DFT results

With DFT (LDA), we obtain for Hf2TeSeH2I2 (Pm) (remark: doubtful: it includes the strain energy of another functional's geometry) a formation energy referenced to the R3m phases of HfTeHI and HfSeHI of 2.943 meV atom⁻¹. Calculations on Hf4Te3SeH4I4 (R3m) with r2SCAN+D3(BJ)+SOC (remark: doubtful: it includes the strain energy of another functional's geometry) yield a formation energy referenced to the R3m phases of HfTeHI and HfSeHI of 1.828 meV atom⁻¹.